Calculated properties

Q: What does DFT-LDA give for the (010) surface of Ga4AlP3Sb2 [Cm, #8] (6.1 Å slab) (remark: doubtful: it includes the strain energy of another functional's geometry)?
A: The γ_surf is 0.8 J/m².

Task: estimate the HSE06 hybrid DFT result for the (11-20) surface of Ca4Ag2ZnGa [R-3m, #166] (5.1 Å slab) (remark: doubtful: it includes the strain energy of another functional's geometry).
Answer: γ_surf 0.6 J/m²

Task: estimate the DFT (PBEsol) result for the (010) surface of AgCuO2 [P21/c, #14] (8.2 Å slab).
Answer: γ_surf 1.1 J/m²

Q: What does r2SCAN meta-GGA give for the (010) surface of Co2Pt2NiAl [C2/m, #12] (7.4 Å slab)?
A: The γ_surf is 2.1 J/m².

Task: estimate the HSE06 hybrid DFT result for the (001) surface of CoCrP2 [P21/m, #11] (11.6 Å slab) (remark: doubtful: it includes the strain energy of another functional's geometry).
Answer: γ_surf 2.2 J/m²

Q: What does DFT-LDA give for the (010) surface of CaBi2O4 [Fdd2, #43] (11.9 Å slab)?
A: The γ_surf is 0.6 J/m².

Q: What does HISS give for the (100) surface of Hf4AlP [I422, #97] (16.3 Å slab) (remark: doubtful: it includes the strain energy of another functional's geometry)?
A: The γ_surf is 2.6 J/m².

Task: estimate the DFT (PBEsol) result for the (110) surface of Ti2CoCu [Fm-3m, #225] (4.2 Å slab).
Answer: γ_surf 1.8 J/m²

Q: What does HISS give for the (110) surface of Hf2Au3Cu [P4mm, #99] (7.4 Å slab) (remark: doubtful: it includes the strain energy of another functional's geometry)?
A: The γ_surf is 1.3 J/m².

Task: estimate the MACE-MPA-0 (machine-learned potential) result for the (100) surface of Co2Ge [Pnma, #62] (9.9 Å slab).
Answer: γ_surf 1.7 J/m²

Task: estimate the r2SCAN meta-GGA result for the (110) surface of Y4ScAg5 [P4/mmm, #123] (9.9 Å slab).
Answer: γ_surf 1.1 J/m²

Task: estimate the DFT (PBEsol) result for the (11-20) surface of OsTlO3 [R-3, #148] (10.7 Å slab).
Answer: γ_surf 0.6 J/m²